Relaxed structures from a DFT study of Si3H8 adsorbed on Si-terminated Mo3Si(110) precovered with 8.9 Cl per nm²

They can include metastable forms and reference structures, such as a clean host or a free molecule. Learned potentials proposed many of the starting structures, and made any amorphous part.

A slab (Cl12H8Mo48Si27), relaxed in rev-vdW-DF2 with the first 32 atoms held:
95
Lattice="11.9807 0 0 -3.9936 11.2955 0 0 0 27.5" pbc="T T F"
Si 5.99 0 6
Si 9.984 1.412 6
Si 1.997 2.824 6
Si 5.99 4.236 6
Si -1.997 5.648 6
Si 1.997 7.06 6
Si 5.99 8.472 6
Si -1.997 9.884 6
Mo 0.499 0.706 6.865
Mo 3.494 0.706 6.865
Mo -0.499 3.53 6.865
Mo 8.486 3.53 6.865
Mo 4.493 6.354 6.865
Mo 7.488 6.354 6.865
Mo 0.499 9.178 6.865
Mo 3.494 9.178 6.865
Mo 7.987 0.706 7.729
Mo 5.99 2.118 7.729
Mo 3.994 3.53 7.729
Mo 1.997 4.942 7.729
Mo 0 6.354 7.729
Mo -1.997 7.766 7.729
Mo 7.987 9.178 7.729
Mo 5.99 10.589 7.729
Mo 1.498 2.118 8.594
Mo 10.483 2.118 8.594
Mo 6.489 4.942 8.594
Mo 9.485 4.942 8.594
Mo 2.496 7.766 8.594
Mo 5.491 7.766 8.594
Mo -1.498 10.589 8.594
Mo 1.498 10.589 8.594
Si 3.974 1.43 9.448
Si 7.987 2.813 9.447
Si 0.028 4.221 9.405
Si 3.974 5.628 9.417
Si 7.968 7.078 9.449
Si -0.001 8.461 9.447
Si 4.022 9.87 9.406
Si 7.966 11.276 9.417
Mo 9.425 0.617 10.345
Mo 6.513 0.763 10.313
Mo 5.455 3.475 10.333
Mo 1.438 6.266 10.342
Mo -1.475 6.411 10.312
Mo -2.532 9.123 10.334
Mo 2.555 3.6 10.443
Mo 6.548 9.247 10.444
Mo 1.981 0.657 11.127
Mo -0.016 2.091 11.085
Mo 9.982 3.566 11.083
Mo 7.991 4.945 11.133
Mo 5.976 6.306 11.127
Mo 3.978 7.74 11.086
Mo 1.996 9.214 11.083
Mo 0.004 10.593 11.133
Mo 7.507 2.191 12.037
Mo 0.292 4.754 12.006
Mo -0.481 7.839 12.037
Mo 4.284 10.398 12.011
Mo 4.475 1.986 12.051
Mo 8.47 7.635 12.053
Mo 3.674 5.207 12.153
Mo 7.667 10.853 12.156
Si 9.985 1.493 12.637
Si 1.997 7.138 12.636
Si 1.934 2.722 12.749
Si 6.059 4.202 12.842
Si 5.928 8.37 12.755
Si -1.927 9.849 12.844
Si 5.988 0.022 12.862
Si -1.998 5.669 12.861
Cl 3.366 2.054 14.333
Cl 0.655 3.766 14.299
Cl 7.354 7.699 14.338
Cl 4.638 9.405 14.309
Cl 8.873 1.922 14.406
Cl 0.88 7.577 14.4
Cl 3.496 5.417 14.491
Cl 7.485 11.05 14.489
Cl 6.442 4.284 14.9
Cl 9.808 5.399 14.939
Cl -1.544 9.94 14.901
Cl 1.81 11.053 14.941
H 0.917 1.736 16.555
H 0.813 5.438 16.861
H 4.141 3.51 16.995
H 2.72 6.699 17.67
H 2.486 0.387 17.818
Si 1.695 1.654 17.829
Si 1.842 5.519 17.941
Si 3.088 3.53 18.056
H 0.723 1.606 18.963
H 1.137 5.736 19.24
H 3.776 3.468 19.385

A slab (Cl12H8Mo48Si27), relaxed in rev-vdW-DF2 with the first 32 atoms held:
95
Lattice="11.9807 0 0 -3.9936 11.2955 0 0 0 27.5" pbc="T T F"
Si 5.99 0 6
Si 9.984 1.412 6
Si 1.997 2.824 6
Si 5.99 4.236 6
Si -1.997 5.648 6
Si 1.997 7.06 6
Si 5.99 8.472 6
Si -1.997 9.884 6
Mo 0.499 0.706 6.865
Mo 3.494 0.706 6.865
Mo -0.499 3.53 6.865
Mo 8.486 3.53 6.865
Mo 4.493 6.354 6.865
Mo 7.488 6.354 6.865
Mo 0.499 9.178 6.865
Mo 3.494 9.178 6.865
Mo 7.987 0.706 7.729
Mo 5.99 2.118 7.729
Mo 3.994 3.53 7.729
Mo 1.997 4.942 7.729
Mo 0 6.354 7.729
Mo -1.997 7.766 7.729
Mo 7.987 9.178 7.729
Mo 5.99 10.589 7.729
Mo 1.498 2.118 8.594
Mo 10.483 2.118 8.594
Mo 6.489 4.942 8.594
Mo 9.485 4.942 8.594
Mo 2.496 7.766 8.594
Mo 5.491 7.766 8.594
Mo -1.498 10.589 8.594
Mo 1.498 10.589 8.594
Si 4.001 1.431 9.432
Si 7.985 2.852 9.424
Si 0.002 4.253 9.422
Si -0.002 8.455 9.422
Si 3.996 9.856 9.424
Si 7.98 11.277 9.432
Si 3.995 5.648 9.455
Si 7.986 7.059 9.455
Mo 9.429 0.615 10.261
Mo 6.544 0.798 10.262
Mo 2.531 3.569 10.324
Mo -2.531 9.138 10.324
Mo 5.421 3.454 10.359
Mo 1.482 6.325 10.377
Mo -1.482 6.382 10.377
Mo 6.56 9.254 10.359
Mo 0 2.087 11.1
Mo 9.964 3.495 11.09
Mo 7.941 4.938 11.139
Mo 4.039 7.769 11.139
Mo 2.016 9.212 11.09
Mo -0.001 10.62 11.1
Mo 1.996 0.706 11.152
Mo 5.99 6.354 11.152
Mo 0.362 4.752 12.01
Mo -0.362 7.956 12.01
Mo 3.539 5.013 12.074
Mo 8.441 7.694 12.074
Mo 4.348 1.948 12.213
Mo 7.559 2.2 12.178
Mo 4.422 10.506 12.177
Mo 7.633 10.76 12.213
Si 5.988 0.079 12.568
Si 9.986 1.333 12.568
Si 1.917 2.802 12.827
Si 5.844 4.256 12.828
Si 6.138 8.452 12.828
Si -1.918 9.905 12.827
Si -1.731 6.067 12.982
Si 1.732 6.642 12.981
Cl 8.87 4.114 13.332
Cl 3.111 8.594 13.333
H 7.14 2.121 13.933
H 4.84 10.585 13.933
Si 7.988 0.705 14.335
Cl -0.465 4.862 14.443
Cl 0.465 7.846 14.442
Cl 3.075 5.689 14.531
Cl 8.906 7.019 14.532
Cl 4.461 1.897 14.581
Cl 7.519 10.812 14.582
Cl 1.433 2.456 14.84
Cl -1.435 10.251 14.841
Cl 6.219 4.637 14.87
Cl 5.763 8.07 14.87
H 10.745 2.239 15.337
H 1.23 10.472 15.335
Si 9.518 1.623 15.909
Si 2.459 11.084 15.907
H 8.649 2.717 16.458
H 3.323 9.986 16.457
H 9.806 0.627 16.978
H 6.168 0.786 16.976

A slab (Cl12H8Mo48Si27), relaxed in rev-vdW-DF2 with the first 32 atoms held:
95
Lattice="11.9807 0 0 -3.9936 11.2955 0 0 0 27.5" pbc="T T F"
Si 5.99 0 6
Si 9.984 1.412 6
Si 1.997 2.824 6
Si 5.99 4.236 6
Si -1.997 5.648 6
Si 1.997 7.06 6
Si 5.99 8.472 6
Si -1.997 9.884 6
Mo 0.499 0.706 6.865
Mo 3.494 0.706 6.865
Mo -0.499 3.53 6.865
Mo 8.486 3.53 6.865
Mo 4.493 6.354 6.865
Mo 7.488 6.354 6.865
Mo 0.499 9.178 6.865
Mo 3.494 9.178 6.865
Mo 7.987 0.706 7.729
Mo 5.99 2.118 7.729
Mo 3.994 3.53 7.729
Mo 1.997 4.942 7.729
Mo 0 6.354 7.729
Mo -1.997 7.766 7.729
Mo 7.987 9.178 7.729
Mo 5.99 10.589 7.729
Mo 1.498 2.118 8.594
Mo 10.483 2.118 8.594
Mo 6.489 4.942 8.594
Mo 9.485 4.942 8.594
Mo 2.496 7.766 8.594
Mo 5.491 7.766 8.594
Mo -1.498 10.589 8.594
Mo 1.498 10.589 8.594
Si 11.953 0.014 9.405
Si 3.994 1.423 9.447
Si 8.007 2.806 9.449
Si 0.02 4.255 9.417
Si 3.966 5.662 9.404
Si 7.988 7.071 9.448
Si 0.019 8.454 9.449
Si 4.014 9.903 9.417
Mo 6.526 0.76 10.334
Mo 5.469 3.473 10.312
Mo 2.556 3.619 10.343
Mo -1.461 6.408 10.334
Mo -2.519 9.12 10.313
Mo 6.549 9.267 10.344
Mo 9.426 0.636 10.444
Mo 1.439 6.284 10.444
Mo 1.997 0.669 11.082
Mo 0.013 2.143 11.086
Mo 9.999 3.578 11.129
Mo 7.984 4.938 11.134
Mo 5.992 6.318 11.083
Mo 4.01 7.792 11.085
Mo 2.012 9.226 11.127
Mo -0.004 10.586 11.133
Mo 4.474 2.045 12.036
Mo 3.704 5.135 12.007
Mo 8.468 7.693 12.038
Mo 7.695 10.779 12.01
Mo 7.506 2.249 12.054
Mo -0.482 7.896 12.054
Mo 0.319 4.678 12.155
Mo 4.312 10.323 12.156
Si 1.992 2.744 12.631
Si 5.991 8.392 12.637
Si 5.921 0.033 12.843
Si 10.044 1.512 12.754
Si 9.916 5.682 12.845
Si 2.057 7.163 12.752
Si 5.993 4.215 12.861
Si -1.993 9.864 12.859
Cl 11.327 0.467 14.307
Cl 8.616 2.179 14.34
Cl 3.352 6.13 14.299
Cl 0.632 7.827 14.341
Cl 3.123 2.322 14.392
Cl 7.104 7.959 14.405
Cl 0.507 4.474 14.49
Cl 4.488 10.116 14.491
Cl 6.163 4.479 14.942
Cl 9.532 5.593 14.902
Cl -1.812 10.14 14.937
Cl 1.541 11.247 14.9
H 0.848 1.915 16.68
H 4.52 2.049 17.027
H 2.373 5.197 17.035
Si 1.516 1.464 17.94
H 4.633 5.531 17.855
H -2.38 11.269 17.924
Si 3.619 2.486 18.139
Si 3.344 4.817 18.105
H 0.659 1.874 19.093
H 4.255 2.076 19.43
H 2.791 5.267 19.418

A slab (Cl12H8Mo48Si27), relaxed in rev-vdW-DF2 with the first 32 atoms held:
95
Lattice="11.9807 0 0 -3.9936 11.2955 0 0 0 27.5" pbc="T T F"
Si 5.99 0 6
Si 9.984 1.412 6
Si 1.997 2.824 6
Si 5.99 4.236 6
Si -1.997 5.648 6
Si 1.997 7.06 6
Si 5.99 8.472 6
Si -1.997 9.884 6
Mo 0.499 0.706 6.865
Mo 3.494 0.706 6.865
Mo -0.499 3.53 6.865
Mo 8.486 3.53 6.865
Mo 4.493 6.354 6.865
Mo 7.488 6.354 6.865
Mo 0.499 9.178 6.865
Mo 3.494 9.178 6.865
Mo 7.987 0.706 7.729
Mo 5.99 2.118 7.729
Mo 3.994 3.53 7.729
Mo 1.997 4.942 7.729
Mo 0 6.354 7.729
Mo -1.997 7.766 7.729
Mo 7.987 9.178 7.729
Mo 5.99 10.589 7.729
Mo 1.498 2.118 8.594
Mo 10.483 2.118 8.594
Mo 6.489 4.942 8.594
Mo 9.485 4.942 8.594
Mo 2.496 7.766 8.594
Mo 5.491 7.766 8.594
Mo -1.498 10.589 8.594
Mo 1.498 10.589 8.594
Si 4.008 1.417 9.423
Si 7.996 2.841 9.441
Si -0.005 4.256 9.418
Si 0.005 8.452 9.418
Si 3.985 9.867 9.44
Si 7.973 11.29 9.424
Si 3.993 5.658 9.459
Si 7.988 7.05 9.458
Mo 9.401 0.626 10.306
Mo 6.574 0.787 10.306
Mo 5.439 3.48 10.316
Mo 2.533 3.589 10.308
Mo -2.532 9.118 10.308
Mo 6.542 9.228 10.316
Mo 1.478 6.334 10.367
Mo -1.478 6.373 10.366
Mo 1.997 0.706 11.115
Mo 0.024 2.116 11.078
Mo 9.961 3.477 11.129
Mo 2.019 9.231 11.129
Mo -0.025 10.593 11.078
Mo 7.942 4.931 11.165
Mo 5.99 6.354 11.173
Mo 4.038 7.777 11.165
Mo 4.331 2.026 12.018
Mo 0.374 4.74 12.018
Mo -0.374 7.968 12.018
Mo 7.651 10.681 12.018
Mo 3.533 5.034 12.072
Mo 8.448 7.673 12.072
Mo 7.601 2.163 12.268
Mo 4.379 10.544 12.268
Si 5.859 0.094 12.643
Si 10.116 1.316 12.642
Si 1.991 2.832 12.818
Si 5.791 4.192 12.841
Si 6.19 8.516 12.842
Si -1.99 9.875 12.818
Si -1.727 6.006 12.928
Si 1.73 6.703 12.927
Cl 8.784 4.097 13.397
Cl 3.198 8.608 13.399
H 7.08 2.061 13.996
H 4.9 10.647 13.995
Cl 11.333 0.367 14.343
Cl 4.641 1.04 14.343
Cl -0.411 4.815 14.433
Cl 0.413 7.893 14.432
Si 7.986 0.706 14.491
Cl 3.043 5.774 14.512
Cl 8.937 6.93 14.512
Cl 1.828 2.549 14.901
Cl 6.051 4.466 14.932
Cl 5.931 8.241 14.932
Cl -1.828 10.156 14.902
H 10.32 2.762 15.682
H 1.664 9.943 15.691
Si 9.28 1.814 16.16
Si 2.702 10.896 16.163
H 8.21 2.575 16.881
H 3.775 10.14 16.885
H 6.111 0.62 17.079
H 9.863 0.795 17.077

A slab (Cl12H8Mo48Si27), relaxed in rev-vdW-DF2 with the first 32 atoms held:
95
Lattice="11.9807 0 0 -3.9936 11.2955 0 0 0 27.5" pbc="T T F"
Si 5.99 0 6
Si 9.984 1.412 6
Si 1.997 2.824 6
Si 5.99 4.236 6
Si -1.997 5.648 6
Si 1.997 7.06 6
Si 5.99 8.472 6
Si -1.997 9.884 6
Mo 0.499 0.706 6.865
Mo 3.494 0.706 6.865
Mo -0.499 3.53 6.865
Mo 8.486 3.53 6.865
Mo 4.493 6.354 6.865
Mo 7.488 6.354 6.865
Mo 0.499 9.178 6.865
Mo 3.494 9.178 6.865
Mo 7.987 0.706 7.729
Mo 5.99 2.118 7.729
Mo 3.994 3.53 7.729
Mo 1.997 4.942 7.729
Mo 0 6.354 7.729
Mo -1.997 7.766 7.729
Mo 7.987 9.178 7.729
Mo 5.99 10.589 7.729
Mo 1.498 2.118 8.594
Mo 10.483 2.118 8.594
Mo 6.489 4.942 8.594
Mo 9.485 4.942 8.594
Mo 2.496 7.766 8.594
Mo 5.491 7.766 8.594
Mo -1.498 10.589 8.594
Mo 1.498 10.589 8.594
Si 4.005 1.438 9.417
Si 7.964 2.837 9.448
Si 0.01 4.24 9.447
Si 4.016 5.626 9.405
Si 7.999 7.085 9.418
Si -0.023 8.484 9.448
Si 4.004 9.887 9.447
Si -3.971 11.274 9.405
Mo 9.438 0.665 10.312
Mo 6.529 0.759 10.333
Mo 2.56 3.616 10.344
Mo 1.452 6.313 10.312
Mo -1.458 6.405 10.333
Mo 6.554 9.263 10.345
Mo 5.444 3.452 10.444
Mo -2.542 9.099 10.444
Mo 2.016 0.729 11.085
Mo -0.035 2.107 11.082
Mo 9.982 3.526 11.133
Mo 8.027 4.972 11.129
Mo 6.01 6.376 11.088
Mo 3.96 7.755 11.084
Mo 1.995 9.173 11.132
Mo 0.041 10.619 11.127
Mo 0.437 4.901 12.037
Mo 3.606 5.201 12.011
Mo 4.431 10.546 12.035
Mo 7.6 10.849 12.01
Mo 7.605 2.181 12.051
Mo -0.381 7.824 12.052
Mo 4.301 1.859 12.155
Mo 8.298 7.508 12.156
Si 1.921 2.796 12.635
Si 5.916 8.445 12.637
Si 6.063 4.327 12.754
Si -1.941 5.594 12.844
Si -1.921 9.975 12.752
Si 2.052 11.243 12.838
Si 9.962 1.407 12.856
Si 1.977 7.056 12.86
Cl 7.164 3.2 14.339
Cl 4.649 5.188 14.311
Cl -0.812 8.849 14.333
Cl -3.321 10.844 14.307
Cl 1.141 3.711 14.398
Cl 5.145 9.357 14.406
Cl 4.04 1.951 14.491
Cl 8.05 7.614 14.492
Cl 10.145 1.666 14.934
Cl 10.088 5.201 14.901
Cl 2.168 7.321 14.938
Cl 2.117 10.858 14.896
H 0.84 2.091 17.037
H -0.541 10.197 17.011
H 7.815 11.198 17.288
H 4.475 1.058 17.445
Si 0.335 1.096 18.032
Si -0.077 11.126 18.086
H 11.18 1.708 18.784
H 1.007 10.451 18.861
Si 2.093 0.428 19.431
H -2.339 10.563 20.268
H 2.483 1.542 20.351

A slab (Cl12Mo48Si24), relaxed in rev-vdW-DF2 with the first 32 atoms held:
84
Lattice="11.9807 0 0 -3.9936 11.2955 0 0 0 27.5" pbc="T T F"
Si 5.99 0 6
Si 9.984 1.412 6
Si 1.997 2.824 6
Si 5.99 4.236 6
Si -1.997 5.648 6
Si 1.997 7.06 6
Si 5.99 8.472 6
Si -1.997 9.884 6
Mo 0.499 0.706 6.865
Mo 3.494 0.706 6.865
Mo -0.499 3.53 6.865
Mo 8.486 3.53 6.865
Mo 4.493 6.354 6.865
Mo 7.488 6.354 6.865
Mo 0.499 9.178 6.865
Mo 3.494 9.178 6.865
Mo 7.987 0.706 7.729
Mo 5.99 2.118 7.729
Mo 3.994 3.53 7.729
Mo 1.997 4.942 7.729
Mo 0 6.354 7.729
Mo -1.997 7.766 7.729
Mo 7.987 9.178 7.729
Mo 5.99 10.589 7.729
Mo 1.498 2.118 8.594
Mo 10.483 2.118 8.594
Mo 6.489 4.942 8.594
Mo 9.485 4.942 8.594
Mo 2.496 7.766 8.594
Mo 5.491 7.766 8.594
Mo -1.498 10.589 8.594
Mo 1.498 10.589 8.594
Si 3.975 1.43 9.448
Si 7.987 2.813 9.447
Si 0.028 4.222 9.405
Si 3.973 5.628 9.417
Si 7.968 7.078 9.448
Si 0 8.46 9.447
Si 4.021 9.869 9.405
Si 7.967 11.276 9.417
Mo 9.426 0.617 10.343
Mo 6.513 0.764 10.313
Mo 5.455 3.476 10.334
Mo 1.438 6.264 10.345
Mo -1.474 6.411 10.312
Mo -2.532 9.123 10.334
Mo 2.554 3.6 10.443
Mo 6.548 9.247 10.443
Mo 1.982 0.658 11.127
Mo -0.016 2.092 11.086
Mo 9.982 3.566 11.083
Mo 7.99 4.945 11.132
Mo 5.975 6.305 11.128
Mo 3.979 7.74 11.087
Mo 1.996 9.214 11.083
Mo 0.004 10.593 11.133
Mo 7.507 2.192 12.037
Mo 0.292 4.75 12.009
Mo -0.48 7.839 12.037
Mo 4.286 10.398 12.009
Mo 4.475 1.986 12.052
Mo 8.468 7.634 12.052
Mo 3.672 5.207 12.154
Mo 7.669 10.854 12.156
Si 9.983 1.49 12.636
Si 1.998 7.142 12.636
Si 1.936 2.723 12.753
Si 6.059 4.202 12.842
Si 5.93 8.372 12.754
Si -1.927 9.85 12.842
Si 5.987 0.02 12.858
Si -2 5.668 12.858
Cl 3.362 2.054 14.338
Cl 0.648 3.759 14.308
Cl 7.358 7.704 14.337
Cl 4.645 9.413 14.308
Cl 8.861 1.921 14.401
Cl 0.88 7.568 14.403
Cl 3.493 5.411 14.489
Cl 7.491 11.063 14.49
Cl 6.441 4.288 14.899
Cl 9.797 5.396 14.934
Cl -1.544 9.93 14.899
Cl 1.811 11.042 14.934
